DFT results

Y2Pt4Ga3Si (C222), Pb substituting for Ga (4-fold site), 1 in 9 | r2SCAN+SOC | average DOS within approximately ±0.4 eV of the Fermi level: 0.407 states/eV per atom
Ta₄IrCo (P4/mcc, tetragonal), (101) surface, t_film = 9.8 Å | HSE06 | average DOS within approximately ±0.2 eV of the Fermi level: 0.713 states/eV per atom
Sc3Ti5N8 (R-3m) | PBEsol | C33: 506.8 GPa | C44: 206.0 GPa | polycrystalline Poisson's ratio ν (Hill average): 0.207
Be₂Si₂PSbAs₂ (P1, triclinic) | MACE-MPA-0 (machine-learned potential) | cell volume per atom: 19.9 A^3/atom
Ta₂TiC₃ (Pmmm, orthorhombic), neutral missing C atom (v_C) (site 1 of 4), periodic cell with 48 atoms | HSE06 | average DOS within approximately ±0.4 eV of the Fermi level: 0.242 states/eV per atom
CaAl₂Si₂ (P6₃/mmc, hexagonal) | SOGGA | average DOS within approximately ±0.4 eV of the Fermi level: 0.220 states/eV per atom
KAuS₃ (C2/c, monoclinic) | AM05 | mh* (harmonic average over directions): 1.411 m₀
La₅PAs₄ (Immm, orthorhombic) | vdW-DF3-opt1 | average DOS within approximately ±0.2 eV of the Fermi level: 0.095 states/eV per atom
wolframite-type NiMoO₄, Rh-on-Ni substitution (Rh_Ni), 1 out of 4 | PBEsol (remark: not the ground state) | substitutional energy: 0.35 eV
TlSn2Br5 (Fmmm), Sb substituting for Sn, 1 in 8 | AM05 (remark: doubtful: it includes the strain energy of another functional's geometry) | substitutional energy: 1.62 eV
V₃MnGa₂C₂ (P3m1, trigonal) | HSE06 | average DOS within approximately ±0.4 eV of the Fermi level: 0.331 states/eV per atom | degree of spin polarisation around EF: -26.77 % | maximum local spin moment: 3.143 Bohr magnetons
Ti3NTe (Cmcm), Bi substituting for Ti (site 2 of 2), 1 in 18 | MS0 | average DOS within approximately ±0.4 eV of the Fermi level: 0.596 states/eV per atom